ScFe₃ [R3̄m], Al_Fe (site 2 of 3), 11.1% Al substitution by rev-vdW-DF2 -> electronic density of states near the Fermi level (within about 0.4 eV) 1.038 states/eV per atom, spin polarisation near the Fermi level -6.07 %, cell spin magnetic moment 10.23 μ_B, largest on-site spin moment 1.574 μ_B
Ti₃WZn₂ [P4/mmm], Au_Zn, 1 out of 8 by vdW-DF2 -> electronic density of states near the Fermi level (within about 0.4 eV) 0.922 states/eV per atom
NaSnF₂Cl [P2₁/m], neutral V_Cl, 30-atom supercell, elemental reference states by PBEsol -> energy of formation 3.38 eV
Ta2VRu5 [Pbam] by r2SCAN+SOC -> electronic density of states near the Fermi level (within about 0.4 eV) 0.498 states/eV per atom